delafossite CuInO2 [R-3m], -3% uniaxial strain along [0001], other dimensions held by r²SCAN → lowest optical phonon at the zone centre (negative if imaginary) 119.0 cm⁻¹
alpha-lead(II) oxide, -0.5% (001) biaxial strain by PBE+D3(BJ) → lowest optical phonon at the zone centre (negative if imaginary) 81.48 cm⁻¹
AgAu2Pt [F-43m] by r²SCAN → lowest optical phonon at the zone centre (negative if imaginary) 84.23 cm⁻¹
wurtzite indium arsenide [P63mc], -0.5% (11-20) biaxial strain by GFN1-xTB (tight binding) → lowest optical phonon at the zone centre (negative if imaginary) 11.37 cm⁻¹